Calculated properties

The reaction Ru(EtCp)2 → C14H17Ru* + H* (by C-H scission; Ru(EtCp)2 = bis(ethylcyclopentadienyl)ruthenium) at a full inhibitor layer of butylphosphonic acid (bound by BuPO3H2 + OH* → PC4H10O3* + H2O; 3.4 per nm²) on native oxide of molybdenum, modeled as amorphous MoO3 with 4.1 OH per nm² (at a gas pressure of 10 Pa, in a 1.46 nm² simulation cell) was studied in transition-state theory on HSE06-D3(BJ)//r2SCAN+rVV10 (remark: not checked against measurements; a structure isn't fully relaxed; from a constrained structure, not a true saddle; one patch of a glass that a learned potential made; with estimated vibrations), where its Arrhenius activation energy E_a with the adsorbed state as initial state, T = 250 °C equals 2.06 eV, its log10 of the surface reaction rate constant relative to the adsorbed state, k in s⁻¹, T = 250 °C equals -6.3, its log10 of the reverse rate constant in s⁻¹ at 250 °C equals 1.3 and its log10 of the forward rate per site in s⁻¹ at 250 °C, ignoring the reverse reaction equals -16.5. The reaction HfCp(OMe)3 → C8H13HfO3* + H* (by C-H scission; HfCp(OMe)3 = (cyclopentadienyl)trimethoxohafnium) on clean (111) surface of copper (at a gas pressure of 10 Pa, in a 0.88 nm² simulation cell) was studied in transition-state theory on r2SCAN+rVV10 (remark: this method missed its lab check on sticking probabilities; crowded by its periodic images), where its Arrhenius activation energy E_a with the adsorbed state as initial state, T = 250 °C equals 1.00 eV, its log10 A (s⁻¹), reaction from the adsorbed state, 250 °C equals 12.9, its log10 of the surface reaction rate constant relative to the adsorbed state, k in s⁻¹, T = 250 °C equals 3.3, its log10 of the reverse rate constant in s⁻¹ at 250 °C equals 3.4 and its log10 of the fraction of impinging molecules that react at 250 °C equals -4.7. The reaction Ru(EtCp)2 → C14H17Ru* + H* (by C-H scission; Ru(EtCp)2 = bis(ethylcyclopentadienyl)ruthenium) at a full inhibitor layer of (tert-butyl)(dimethylamino)dimethylsilane (bound by SiMe2(tBu)(NMe2) → SiC8H20N* + ½ H2; 1.9 per nm²), less one molecule per cell, on bare Ru(0001) (1.57 nm² cell, gas at 10 Pa) was studied in transition-state theory on rev-vdW-DF2//r2SCAN+rVV10 (remark: not checked against measurements; an unconfirmed saddle; the inhibitors move aside, over an unknown barrier; with estimated vibrations), where its Arrhenius activation energy E_a with the adsorbed state as initial state, T = 250 °C equals 0.37 eV, its log10 of the surface reaction rate constant relative to the adsorbed state, k in s⁻¹, T = 250 °C equals 9.5, its log10 of the reverse rate constant in s⁻¹ at 250 °C equals 6.7 and its log10 of the fraction of impinging molecules that react at 250 °C equals 0.0. Within transition-state theory on HSE06-D3(BJ)//r2SCAN+rVV10, the reaction OMe* + MoCl5 → Cl* + MoCl4(OMe) on (101) surface of α-cristobalite SiO2 at a coverage of 4.9 OCH3 nm⁻² (at a gas pressure of 10 Pa, in a 1.63 nm² simulation cell) (remark: r2SCAN+rVV10 missed its lab check on sticking probabilities; an approximate top, which may be no true saddle; with estimated vibrations) is found to have an Arrhenius activation energy E_a with the adsorbed state as initial state, T = 250 °C of 1.22 eV, a log10 of the surface reaction rate constant relative to the adsorbed state, k in s⁻¹, T = 250 °C of -0.2, a log10 of the reverse rate constant in s⁻¹ at 250 °C of -0.2 and a log10 of the fraction of impinging molecules that react at 250 °C of -11.1. The reaction [C4H3S]* + Mo(CO)6 → [C4H3S]Mo(CO)5* + CO at a full inhibitor layer of thiophene (bound by thiophene → C4H3S* + ½ H2; 3.9 per nm²) on bare TiN(100) slab (at a gas pressure of 10 Pa, in a 1.78 nm² simulation cell) was studied in transition-state theory on r2SCAN+rVV10 (remark: not checked against measurements; its electronic state is in doubt; with estimated vibrations), where its Arrhenius activation energy E_a with the adsorbed state as initial state, T = 250 °C equals 1.16 eV, its log10 A (s⁻¹), reaction from the adsorbed state, 250 °C equals 10.6 and its log10 of the surface reaction rate constant relative to the adsorbed state, k in s⁻¹, T = 250 °C equals -0.5. The reaction O-H* + HfCp(OMe)3 → O-Hf(C5H5)(OMe)2* + MeOH (HfCp(OMe)3 = (cyclopentadienyl)trimethoxohafnium) at a full inhibitor layer of (dimethylamino)trimethylsilane (bound by SiMe3(NMe2) + H* → SiC3H9* + C2H7N; 2.5 per nm²), less one molecule per cell, on amorphous HfO2 film surface with an areal OH density of 6.7/nm² (at a gas pressure of 10 Pa, in a 1.19 nm² simulation cell) was studied in transition-state theory on HSE06-D3(BJ)//r2SCAN+rVV10 (remark: not checked against measurements; one patch of a glass that a learned potential made; with estimated vibrations), where its Arrhenius activation energy E_a with the adsorbed state as initial state, T = 250 °C equals 0.83 eV, its log10 of the surface reaction rate constant relative to the adsorbed state, k in s⁻¹, T = 250 °C equals 5.1 and its log10 of the fraction of impinging molecules that react at 250 °C equals -2.8. Within transition-state theory on ωB97M-V//r2SCAN+rVV10, the reaction Co(C5H5)* + H2 → CoH* + CpH on amorphous Si3N4 with 4.3 NH2 and 4.3 NH per nm², carrying the product of N-H* + CoCp2 → N-Co(C5H5)* + CpH (at a gas pressure of 10 Pa, in a 1.16 nm² simulation cell) (remark: not checked against measurements; a bond of the adsorbed molecule is much longer than in the gas; includes a rearrangement of the surface; its edge-sharing tetrahedra may be unusually reactive; one patch of a glass that a learned potential made; the precursor's own reaction is doubtful; the reference surface relaxed to a lower form; the slab has a lower form) is found to have an Arrhenius activation energy E_a with the adsorbed state as initial state, T = 250 °C of 0.93 eV and a log10 of the surface reaction rate constant relative to the adsorbed state, k in s⁻¹, T = 250 °C of 4.3. Within transition-state theory on rev-vdW-DF2//r2SCAN+rVV10, the reaction SiH3(NiPr2) → SiH2(NiPr2)* + H* (SiH3(NiPr2) = (diisopropylamino)silane) at a full inhibitor layer of butanethiol (bound by BuSH → C4H9S* + ½ H2; 6.1 per nm²), less one molecule per cell, on clean (110) surface of tungsten (at a gas pressure of 10 Pa, in a 1.48 nm² simulation cell) (remark: not checked against measurements; from a constrained structure, not a true saddle; the reference layer relaxed to a lower form; the top may be a constrained point on the way into the layer; with estimated vibrations) is found to have an Arrhenius activation energy E_a with the adsorbed state as initial state, T = 250 °C of 1.32 eV, a log10 of the surface reaction rate constant relative to the adsorbed state, k in s⁻¹, T = 250 °C of -0.6, a log10 of the reverse rate constant in s⁻¹ at 250 °C of 6.5 and a log10 of the fraction of impinging molecules that react at 250 °C of -14.9. The reaction Mo(NtBu)2(NMe2)* + H2 → MoH(NtBu)2* + HNMe2 on hydroxylated monoclinic ZrO2(-111), with 4.5 bridging OH per nm², carrying the product of O-H* + Mo(NtBu)2(NMe2)2 → O-Mo(NtBu)2(NMe2)* + HNMe2 (1.33 nm² cell, gas at 10 Pa) was studied in transition-state theory on rev-vdW-DF2//r2SCAN+rVV10 (remark: not checked against measurements), where its Arrhenius activation energy E_a with the adsorbed state as initial state, T = 250 °C equals 1.65 eV, its log10 of the surface reaction rate constant relative to the adsorbed state, k in s⁻¹, T = 250 °C equals -5.3, its log10 of the reverse rate constant in s⁻¹ at 250 °C equals -1.1, its Arrhenius desorption energy E_des of the gaseous product, T = 250 °C equals 0.64 eV, its base-10 logarithm of the product desorption rate constant in s⁻¹ at 250 °C equals 11.5 and its log10 of the fraction of impinging molecules that react at 250 °C equals -18.4. The reaction Ru(C6H6)(chd·H)* + H2 → Ru(chd·H)(H2)* + C6H6 (with the co-reactant's H-H bond parted) on Si(100)-(2×1), with one H on each dimer atom, carrying the product of Si-H* + Ru(C6H6)(chd) → Si-Ru(C6H6)(chd·H)* (at a gas pressure of 10 Pa, in a 1.18 nm² simulation cell) was studied in transition-state theory on HSE06-D3(BJ)//r2SCAN+rVV10 (remark: not checked against measurements; a higher saddle may lie on the way; a lower path may exist; with estimated vibrations), where its Arrhenius activation energy E_a with the adsorbed state as initial state, T = 250 °C equals 1.00 eV, its log10 of the surface reaction rate constant relative to the adsorbed state, k in s⁻¹, T = 250 °C equals 1.8 and its log10 of the fraction of impinging molecules that react at 250 °C equals -10.4. Within transition-state theory on HSE06-D3(BJ)//r2SCAN+rVV10, the reaction C6H11O* + H2 → C6H12O + H* at a full inhibitor layer of 3-hexyne (bound by hexyne + H* → C6H11*; 2.8 per nm²) on wurtzite CoO(0001) with 5.7 bridging OH per nm² (a model of cobalt's native oxide) (1.40 nm² cell, gas at 10 Pa) (remark: r2SCAN+rVV10 missed its lab check on layers' densities and losses) is found to have an Arrhenius activation energy E_a with the adsorbed state as initial state, T = 250 °C of 0.94 eV, a log10 of the surface reaction rate constant relative to the adsorbed state, k in s⁻¹, T = 250 °C of -0.6, a log10 of the reverse rate constant in s⁻¹ at 250 °C of 12.9, an Arrhenius desorption energy E_des of the gaseous product, T = 250 °C of 0.91 eV, a base-10 logarithm of the product desorption rate constant in s⁻¹ at 250 °C of 10.8 and a log10 of the fraction of impinging molecules that react at 250 °C of -14.1. Within transition-state theory on ωB97M-V//r2SCAN+rVV10, the reaction O-H* + Ru(cymene)(chd) → O-Ru(cymene)(chd·H)* (Ru(cymene)(chd) = (1,3-cyclohexadiene)(p-cymene)ruthenium) on amorphous Ta2O5 film surface with an areal OH density of 4.7/nm² (at a gas pressure of 10 Pa, in a 1.27 nm² simulation cell) (remark: r2SCAN+rVV10 missed its lab check on sticking probabilities; a lower path may exist; one patch of a glass that a learned potential made; the slab has a lower form) is found to have an Arrhenius activation energy E_a with the adsorbed state as initial state, T = 250 °C of 0.97 eV, a log10 of the surface reaction rate constant relative to the adsorbed state, k in s⁻¹, T = 250 °C of 2.7 and a log10 of the forward rate per site in s⁻¹ at 250 °C, ignoring the reverse reaction of 2.1. Within transition-state theory on optB88-vdW//r2SCAN+rVV10, the reaction C2H5O* + H2O → EtOH + OH* at a full inhibitor layer of ethanol (bound by EtOH → C2H5O* + H*; 5.1 per nm²) on clean (001) surface of C54-type TiSi2 (at a gas pressure of 10 Pa, in a 1.57 nm² simulation cell) (remark: r2SCAN+rVV10 missed its lab check on layers' densities and losses; a barrierless path may exist; the reference surface relaxed to a lower form; the saddle may be that of another motion; the slab has a lower form; the surface rearranged as it relaxed) is found to have an Arrhenius activation energy E_a with the adsorbed state as initial state, T = 250 °C of 0.17 eV, a log10 of the surface reaction rate constant relative to the adsorbed state, k in s⁻¹, T = 250 °C of 10.4 and a log10 of the fraction of impinging molecules that react at 250 °C of -5.9.